Compound; Symmetry; System; Functional; Remark; Result
amorphous Ga₂O₃ with one O atom replaced by F; -; site: O, original bonds: O–Ga 1.81 Å, O–Ga 1.89 Å, O–Ga 1.90 Å; HISS; "a learned potential made the glass; not checked against measurements; one site in one model"; Fermi level, counted upwards from the conduction band minimum, at which the ion takes two electrons and parts into a neutral O vacancy and a distant ion (charge +1) -0.44 eV
amorphous In2O3; -; O atom (bonded to 4 In at 2.11 to 2.21 Å), defect-free, quenched sample 5; HSE06 on r2SCAN geometries; "such values missed their lab check; a learned potential made the glass"; ¹⁷O quadrupole coupling constant (C_Q) -1.68 MHz
a-In-Zn-O (cation ratio In:Zn = 1:2); -; O atom (bonded to 3 In and 1 Zn at 2.05 to 2.28 Å), defect-free, melt-quenched sample 6; HSE06 on r2SCAN geometries; "such values missed their lab check; a learned potential made the glass"; ¹⁷O quadrupole coupling constant (C_Q) -2.91 MHz
bare TiN(100); -; "Cl atom (in Cl2Ti; bonded to Ti, and to Ti of the surface; one of 2 alike) of the adsorbed product of the step TiCl3* → TiCl2* + Cl* (earlier: TiCl4 dissociates at its bond to Cl), coverage 0.86 per nm²"; RPBE ΔSCF on r2SCAN+rVV10 geometries; "its lab check passed, but had no case like this; the product may have lower forms"; Cl 2p3/2 core-level binding energy relative to E_F (calibrated against one experimental peak) 199.37 eV
a-In-Ga-O (cation ratio In:Ga = 1:2); -; "Ga atom (bonded to 4 O; 2.55 Å from the defect) at an O vacancy (charge +2; the missing O was bonded to 2 In and 1 Ga; nearest metals In at 1.6 Å, Ga at 2.6 Å, In at 2.6 Å, Ga at 3.1 Å and Ga at 3.6 Å)"; r2SCAN meta-GGA; "such values missed their lab check; a learned potential made the glass; includes a lasting rearrangement of the glass"; "NQCC C_Q for Ga-71 41.7 MHz; EFG asymmetry parameter η 0.75"
a-InGaZnO₄ model prepared by cooling at 3 K/ps; -; "Zn atom (bonded to 4 O and 1 H; to 4 O without the defect; 1.91 Å from the defect) at an O vacancy holding one H (charge -1; as H on metal; the missing O was bonded to 1 In, 1 Ga and 2 Zn; nearest metals Zn at 1.3 Å, Ga at 1.9 Å, Zn at 1.9 Å, In at 2.6 Å and Ga at 3.2 Å)"; r2SCAN meta-GGA; "not checked against measurements; a learned potential made the glass; it may ionize in a larger cell; metals trap two of the electrons, and in HSE06 such forms are almost never as stable as charge +1; without the cell's charged background, about 0.2 eV higher per unit of positive charge; with the core hole its sign may differ"; "initial-state contribution to the Zn 1s binding energy shift from the average over Zn atoms in the defect-free film 0.15 eV; initial-state zinc 1s core-electron binding energy minus that of the same atom without the defect 0.17 eV"
amorphous indium gallium zinc oxide with an atomic ratio of In:Ga:Zn = 4:1:1; -; "O atom (bonded to 3 In and 1 Zn; to 3 In and 2 Zn without the defect; 3.38 Å from the defect) at interstitial H (charge -1; as a hydroxyl; nearest metals Zn at 2.5 Å, In at 2.5 Å, In at 2.7 Å, In at 2.8 Å and In at 3.0 Å)"; r2SCAN meta-GGA; "not checked against measurements; a learned potential made the glass; metals trap two of the electrons, and in HSE06 such forms are almost never as stable as charge +1; includes a lasting rearrangement of the glass; without the cell's charged background, about 0.2 eV higher per unit of positive charge; with the core hole its sign may differ"; "initial-state contribution to the O 1s binding energy shift from the average over O atoms in the defect-free film -0.27 eV; initial-state oxygen 1s core-electron binding energy minus that of the same atom without the defect -0.22 eV"
magnesium oxide MgO; -; defect pair of Ga on the Mg site and Ga on the Mg site, charge -1, spin 1/2, about C2h symmetry, nucleus: Mg with 6 O at 2.07 to 2.12 Å, 4.23 Å from the atom with the most spin, mean of 2 alike; HSE06 hybrid DFT; "this charge is never the stable one; the isotropic part lacks core polarization"; "A_iso(²⁵Mg) -2.48 MHz; axial component b of the ²⁵Mg hyperfine tensor (A_∥ = A_iso + 2b) -0.19 MHz"
Si(110), with one H on each top Si atom; -; "etch step F2(g) → F (on the site's neighbour Si) + F (on the site's own Si), with the surface's Si-Si parted (the first reaction of F2 near the Si-Si back bond of (*Si)(*SiH)SiF2; once the site has reacted with 1 HF), 1.25 nm² cell"; transition-state theory on HSE06-D3(BJ)//r2SCAN+rVV10 with a ωB97M-V cluster correction; "r2SCAN+rVV10 missed its lab check on barriers; another bond may react more easily; its electronic state is in doubt; the saddle may be that of another motion"; "log10(r/s⁻¹) for barrier crossing per vacant site from the gas at 1 Torr and 25 °C 4.3; log10(r/s⁻¹) for barrier crossing per vacant site from the gas at 1 Torr and 250 °C 4.2; log10(r/s⁻¹) for barrier crossing per vacant site from the gas at 1 Torr and 600 °C 4.2"
the reaction Rh(acac)(cod)* → Rh(acac)* + cod* on Rh(111) precovered with 7.6 O per nm²; -; 1.57 nm² cell, acac: acetylacetonate, cod: 1,5-cyclooctadiene; rev-vdW-DF2; "this method missed its lab check on clean surfaces' barriers; the layer has a lower arrangement that the search missed; the layer rearranges into a higher form than its reference, and a lower one may exist; the search may have missed a lower arrangement of the layer; only an estimate, as no saddle converged"; E_TS − E(gas-phase reactant) -0.33 eV
the aqueous half-reaction [TiCl(OH)4]⁻ + e⁻ ⇌ [TiCl(OH)4]²⁻; -; -; ωB97M-V/SMD//B3LYP-D4 with no outer waters and a literature proton hydration energy; "this method missed its lab check; the method's mean absolute error on like measurements is 0.49 V"; standard reduction potential E° versus the standard hydrogen electrode -1.12 V
θ-Al₂O₃; C2/m; defect pair of a vacant O site and Mg on the Al site, charge 0, spin 1/2, on the O site with 3 Al at a mean 1.83 Å and the Al site with 6 O at a mean 1.93 Å, about C1 symmetry, nucleus: O with 3 Al at 1.74 to 1.89 Å, 1.74 Å from the atom with the most spin, the higher in isotropic coupling's size of 2 such; r2SCAN on HSE06 geometries; "this charge is never the stable one; in a test radical the isotropic part was over 25% off the all-electron value"; "¹⁷O Fermi contact term -33.8 MHz; axial component of the ¹⁷O hyperfine tensor, (A∥ − A_iso)/2 -6.86 MHz"
clean (110) surface of molybdenum; -; Si atom (bonded to O and 3 C) of intact adsorbed SiMe3(OH), 0.89 nm⁻² coverage; RPBE ΔSCF on r2SCAN+rVV10 geometries; "its lab check passed, but had no case like this; the hole is probably overscreened in this small cell"; Si 2p3/2 core-level binding energy relative to E_F (calibrated against one experimental peak) 101.59 eV
Ta2C; P-3m1; B trapped at a vacancy of C, B next to 6 Ta; r2SCAN meta-GGA; -; "closest B-Ta contact 2.22 angstrom; B–vacancy distance (vacancy on the nearest ideal C site) 0.00 angstrom"
Si-substituted γ-InSe (R3m, 6.25% Si on the In site, 1.1×10²¹ cm⁻³); -; bulk, neutral dopants in a periodic supercell, site with 3 Se and 1 In neighbors above the layer midplane (along z), pristine r2SCAN+rVV10 lattice constants, 3m site symmetry, SOC neglected; r2SCAN on r2SCAN+rVV10 geometries; "not checked against measurements; another form is close in energy, and other methods may prefer it"; "energy shift on doping of the lowest component of the split conduction band minimum -0.339 eV; spectral weight carried by the lowest level arising from the conduction-band-edge splitting 67 %; doping-induced shift of the second-lowest level of the split conduction band edge 0.383 eV; spectral weight (split conduction band edge, 2nd-lowest level) 28 %"
fluorine substituting for sulfur in a free-standing black-phosphorus-like puckered GeS monolayer; -; -; dielectric-dependent range-separated hybrid r2SCAN; "the same atoms are lower as another defect; such values missed their lab check"; "transition level ε(0/-1) measured from the VBM 2.08 eV; transition level ε(0/-1) measured down from the CBM 1.38 eV; position of the 0/-1 defect transition level relative to E_vac -4.06 eV"
layered hexagonal (held flat) Al₀.₇₅Sc₀.₂₅N with P on 2.08% of the anion sites; -; fully relaxed, single Al₃₆Sc₁₂PN₄₇ SQS; HSE06 on r2SCAN+rVV10 geometries; not checked against measurements; ΔE relative to wurtzite 151.4 meV per formula unit
α-Ga2O3 (R-3c) with Ta on 6.25% of the Ga sites (2.6×10²¹ cm⁻³); -; periodic array of neutral dopants, at the undoped r2SCAN lattice, no spin-orbit coupling; HSE06 on r2SCAN geometries; "not checked against measurements; dopant states pin the Fermi level, so the carrier count is an estimate"; "v_doped/v_undoped (conduction band velocity, supercell folding corrected, at the filling level for one electron per dopant) 0.89; unfolded conduction-band spectral weight at the Fermi level expected for one electron per dopant 85 %; Ta-projected weight of the conduction band at the E_F expected for one electron per dopant 7.9 %; host CB weight on the substitution site before doping (at E_F for one electron per dopant) 3.2 %"
amorphous indium gallium zinc oxide with an atomic ratio of In:Ga:Zn = 2:1:3; -; "O atom (bonded to 2 Ga and 1 Zn; 3.23 Å from the defect) at an O vacancy (charge +2; the missing O was bonded to 2 In and 2 Zn; nearest metals Zn at 2.1 Å, In at 2.3 Å, In at 2.3 Å, Zn at 2.4 Å and Zn at 3.5 Å)"; LAK on r2SCAN geometries; "such values missed their lab check; a learned potential made the glass; the sign means little, as η is near 1"; ¹⁷O quadrupole coupling constant (C_Q) -4.11 MHz
structurally rearranged, initially clean (001) face of monoclinic ZrO₂ that has adsorbed 0.9 HCl molecules per square nanometer; -; 1.07 nm² surface cell; r2SCAN+rVV10; from a provisional projection; "mean ICOHP of the intact O–Zr back bonds before modification, for surface O bonded to 1 H of the added atoms -6.33 eV; ⟨ICOHP⟩ of intact O–Zr backbonds, after modification, surface O with 1 added H -3.86 eV"
adsorbed Co(CH₂CHCH₂)(CO)₃ splitting into adsorbed Co(CH₂CHCH₂)(CO)₂ and adsorbed CO on the Si-terminated (111) facet of CoSi₂, precovered with 5.4 CH₃ nm⁻²; -; surface cell area 1.49 nm²; r2SCAN+rVV10//rev-vdW-DF2; "the same calculation in rev-vdW-DF2 missed its lab check on clean surfaces' barriers; the surface itself rearranges; only an estimate, as no saddle converged; it binds differently on the clean surface"; E_TS(covered) − E_TS(clean), both relative to the gas phase -0.27 eV
a-Al₂O₃/a-InGaZn₄O₇ stack; -; "O atom (bonded to 1 Al at 1.79 Å, 2 Zn at 1.93 to 1.97 Å and 1 Mg at 2.17 Å; bonded to the added Mg; 0.5 Å into the amorphous InGaZn4O7 from the interface) at Mg on Zn's site with added H (charge +1; 2.2 Å into the amorphous InGaZn4O7 from the interface) in a stack"; PBEsol ΔSCF on HSE06 geometries; "atoms' shifts narrowly missed their lab check; one small model of the interface"; "O 1s core-level shift relative to the same atom in the defect-free structure 0.42 eV; initial-state component of the O 1s CLS vs. the same atom in the defect-free cell 0.27 eV; O 1s chemical shift due to final-state effects, relative to the same atom in the defect-free system 0.15 eV"
Al; Fm-3m; randomly placed Hf atoms on Al sites, 2.9 per 100 lattice sites; DFT (PBEsol); -; "typical Hf–Hf NN distance 4.48 angstrom; typical d_NN(Hf→Al) 2.84 angstrom; typical Al–Al NN distance 2.82 angstrom"
Ti2AlC; P63/mmc; interstitial Zn; r2SCAN meta-GGA; -; "QTAIM atomic charge q(Zn) -2.17 e; local magnetic moment on Zn 0 μB; defect relaxation volume 9.8 Å^3; closest Zn-Al contact 2.29 angstrom; closest Zn-Ti contact 2.85 angstrom"